{"formula": "elementary step CF3C(O)2CHC(CF3)O* → hfac* + O* on an Rh(100) slab", "case": "hfac: hexafluoroacetylacetonate", "xc": "rev-vdW-DF2", "remark": "this method missed its lab check; the barrier may be too low, as DFT didn't follow the whole path", "activation barrier from the adsorbed reactant [eV]": 0.41}
{"formula": "α-quartz silica", "sg": "P3221, #154", "case": "C_Si–Zr_Si pair, charge -1, spin 1/2, about C1 symmetry, nucleus: Zr with 5 O at 1.94 to 2.13 Å, part of the defect, 3.04 Å from the atom with the most spin", "xc": "DFT-HSE06", "remark": "a lower, rearranged state exists; the isotropic part lacks core polarization", "axial ⁹¹Zr hyperfine coupling b (A∥ = a + 2b) [MHz]": -3.09}
{"formula": "bare Pt(111) slab", "case": "O atom (bonded to H and C, and to Pt of the surface) of intact adsorbed MeOH, coverage 0.94 per nm²", "xc": "r2SCAN on r2SCAN+rVV10 geometries", "Bader charge of O (ground state) [e]": -1.13, "Bader charge of O (with the core hole, counting its charge) [e]": -0.79, "adsorbate's gain of Bader electrons with the core hole (which overstates the charge transfer)": 0.37}
{"formula": "baddeleyite (zirconia)", "case": "C_O–Sc_Zr pair, charge +1, spin 1, on the O site with 3 Zr at a mean 2.09 Å, about C1 symmetry, nucleus: Zr with 6 O at 2.04 to 2.33 Å and 1 C at 2.46 Å, 2.46 Å from the atom with the most spin", "xc": "r2SCAN on HSE06 geometries", "remark": "the isotropic part is numerically unsure by about 3 MHz; the isotropic part lacks core polarization; in a test radical the isotropic part was over 25% off the all-electron value", "isotropic ⁹¹Zr hyperfine coupling a [MHz]": -24.7}